First-principles data

Zn2Sn2SbAs3 (C2) by HSE => theoretical E$_{g}$^dir 0.52 eV, theoretical band gap with SOC 0.40 eV, theoretical E$_{g}$^dir (with SOC) 0.40 eV
CeVSb3 (Pbcm) by r2SCAN+rVV10 => per-atom electron population of the occupied Sb(5s) states 1.6, DOS-weighted average of E − E$_{F}$ over occupied Sb 5s states -9.38 eV, per-atom electron population of the occupied Sb(5p) states 3.4, DOS-weighted average of E − E$_{F}$ over occupied Sb 5p states -2.81 eV
MgCr4S8 (R-3m) by r²SCAN => slope of ln(magnetic moment) vs. ln(volume) 0.52, bulk modulus (K) 60.2 GPa
kermesite (Sb$_{2}$OS$_{2}$) by r2SCAN+rVV10 => electron eff. mass (18° off the (100) normal) 0.19 m_e, electron effective mass along b 2.6 m_e, m$_{e}$* (⊥ ab) 26 m_e
FrFeVF$_{6}$ (Imma) by r2SCAN+U => atomic volume 16.3 Å³ per atom
La$_{2}$O$_{2}$S (P6$_{3}$/mmc) by r2SCAN shifted to the HSE06 gap => direct absorption edge (α = 1 μm⁻¹) 4.25 eV, theoretical energy difference ΔE (absorption onset minus band gap) 0.35 eV, direct absorption edge (α = 10 μm⁻¹) 4.77 eV, absorption coefficient at 589 nm from direct transitions 0.00 per μm, ideal solar conversion efficiency of a 0.5 micron thick PV cell without phonon-assisted absorption 0.0 %
Cs2CuCrS4 (C2/c) by r2SCAN+rVV10 => electron effective mass along b 7.4 m_e, electron effective mass in a direction tilted 3 degrees from the a axis 12 m_e
Pd$_{6}$AlTe (P4/mmm) by r²SCAN => interband part of Im ε(ω) at a photon energy of 0.5 eV 50, interband part of Im ε(ω) at a photon energy of 0.75 eV 43, interband part of Im ε(ω) at a photon energy of 1 eV 35, interband part of Im ε(ω) at a photon energy of 1.25 eV 35, interband part of Im ε(ω) at a photon energy of 1.5 eV 36, interband part of Im ε(ω) at a photon energy of 2 eV 31
SbS24I3 (R3m) by r2SCAN+rVV10 => VB1–VB2 splitting 0.00 eV
Ba$_{4}$SrSb$_{3}$O$_{12}$ (Im-3m) by r²SCAN => free-carrier plasma energy without interband screening 2.00 eV, first (lowest) plasmon energy 0.97 eV, interband absorption onset energy 4.14 eV, photon-energy span of the clear window above the plasmon 3.18 eV, solar absorptance of an opaque sample 84 %, luminous transmittance T$_{lum}$ for a 10 nm thin film 96 %
Gd$_{3}$Sb$_{5}$O$_{12}$ (I-43m) by r²SCAN => ΔH$_{f}$ -2.37 eV atom⁻¹
Ca$_{2}$MnZrO$_{6}$ (P2$_{1}$/c) by r2SCAN+U => conduction-band density-of-states effective mass 1.5 m_e, conduction-band effective DOS at room temperature 4.7e+19 per cm³, energy separation to the next conduction band of the same spin 0.12 eV, effective mass (holes) 8.5 m_e, density of states effective mass of holes 18 m_e, valence-band effective DOS at room temperature 1.9e+21 per cm³
SrLaIn$_{4}$ (Imm2) by r²SCAN => spectral width of the hyperbolic regime 0.00 eV, average imaginary part of the interband relative permittivity (800–2500 nm) 35
Sr2Ir2InSn3 (Cm) by r²SCAN => maximum ρλ over the transport axes 25.9 ×10⁻¹⁶ Ω m²
Rb$_{3}$AgSe$_{2}$ (R-3c) by r2SCAN+rVV10 => K$_{0}$ 18 GPa
MgGaAlGe (R3m) by r²SCAN => N(E$_{F}$) 0.19 per eV per atom
FeGdO3 (Pnma) by r2SCAN+U => formation energy relative to the convex hull 0.0 meV per atom, mass per unit volume 7.51 g/cm3 [measured: density 7.531 g/cm³ (single crystal, X-ray density, X-ray diffraction)]
LiCu2P2 (I4/mmm) by r²SCAN => L* 61, colour parameter a* -3, b* value -15, chroma in the CIE L*a*b* colour space 16
Ba$_{2}$Zn$_{3}$Al$_{2}$ (C2/m) by r²SCAN => Bader volume averaged over Ba sites 28.2 Å³, Bader volume averaged over Zn sites 24.2 Å³, Bader volume averaged over Al sites 23.1 Å³
Y$_{2}$PdGa (P2$_{1}$/m) by r²SCAN => interband part of Im ε(ω) at a photon energy of 0.5 eV 46, interband part of Im ε(ω) at a photon energy of 0.75 eV 51, interband part of Im ε(ω) at a photon energy of 1 eV 46, interband part of Im ε(ω) at a photon energy of 1.25 eV 31, interband part of Im ε(ω) at a photon energy of 1.5 eV 24, interband part of Im ε(ω) at a photon energy of 2 eV 13
PuScSn$_{6}$ (P4/mmm) by r²SCAN => mean Bader effective charge Q$_{B}$ of Pu 1.12 e, mean Bader effective charge Q$_{B}$ of Sc 1.45 e, mean Bader effective charge Q$_{B}$ of Sn -0.43 e
C$_{13}$H$_{10}$Cl$_{2}$O$_{3}$ (P-1) by r2SCAN+rVV10 => effective mass of holes at an angle of 18° to [11−1] 3.1 m_e, effective mass of holes at an angle of 7° to [1−10] 4.8 m_e, effective mass of holes at an angle of 5° to [111] 32 m_e
RbScTe2 (P63/mmc) by r2SCAN+rVV10 => ΔH$_{f}$ -1.47 eV atom⁻¹
Mn$_{3}$Fe$_{3}$Ge$_{2}$ (P-6m2) by r²SCAN => maximum ρλ over the transport axes 22.3 ×10⁻¹⁶ Ω m², current spin polarization 34 %
BaInAl (C2/m) by r²SCAN => free-carrier plasma energy without interband screening 2.03 eV, minimum unscreened plasma energy over polarizations 1.59 eV, first (lowest) plasmon energy 10.75 eV, solar absorptance of an opaque sample 43 %, luminous transmittance T$_{lum}$ for a 10 nm thin film 16 %, spectral width of the hyperbolic regime 0.00 eV
Ba$_{2}$BiSbTe$_{5}$ (Cmc2$_{1}$) by r2SCAN+rVV10 => N(E$_{F}$) 0.077 per eV per atom
HfTa2N4 (Cmcm) by r²SCAN => minimum Ta–N interatomic distance 2.06 Å, minimum Hf–N interatomic distance 2.18 Å
Ti3Sn7O20 (Cmmm) by HSE => theoretical E$_{g}$^dir 3.70 eV, theoretical band gap with SOC 3.71 eV, theoretical E$_{g}$^dir (with SOC) 3.71 eV
Ti$_{2}$VPt (P4$_{2}$/mmc) by r²SCAN => per-atom electron population of the occupied Ti(3d) states 3.0, DOS-weighted average of E − E$_{F}$ over occupied Ti 3d states -1.48 eV, per-atom electron population of the occupied V(3d) states 3.9, DOS-weighted average of E − E$_{F}$ over occupied V 3d states -1.40 eV, per-atom electron population of the occupied Pt(5d) states 8.8, DOS-weighted average of E − E$_{F}$ over occupied Pt 5d states -4.33 eV
TlScS$_{2}$ (P6$_{3}$/mmc) by r2SCAN shifted to the HSE06 gap => theoretical energy difference ΔE (absorption onset minus band gap) 1.79 eV, direct absorption edge (α = 10 μm⁻¹) 3.49 eV, absorption coefficient at 589 nm from direct transitions 0.00 per μm, ideal solar conversion efficiency of a 0.5 micron thick PV cell without phonon-assisted absorption 1.4 %
NH4YbCl3 (R3) by r2SCAN + spin-orbit coupling => valence-band spin splitting Δ$_{v}$ 58 meV, energy separation of the spin-split conduction bands 0.00 meV, linear spin-splitting coefficient of the conduction band 0.12 eV Å
Ba$_{3}$YSe$_{4}$ (Cmmm) by r2SCAN+rVV10 => plasma energy 3.09 eV, rms Fermi velocity ⟨v_F²⟩^(1/2) 6.66 ×10⁵ m/s, bulk resistivity × electron mean free path 34.4 ×10⁻¹⁶ Ω m², lowest plasma frequency ω$_{p}$ 2.91 eV, maximum plasma frequency 3.24 eV, figure of merit ρλ along the optimal transport axis 31.8 ×10⁻¹⁶ Ω m²